Calculated properties

Task: estimate the HSE06+D3 result for CeNBr (space group #129).
Answer: formation enthalpy -1.85 eV atom⁻¹

Task: estimate the r2SCAN+rVV10 result for Ca4N2S (space group #63).
Answer: formation enthalpy -1.42 eV atom⁻¹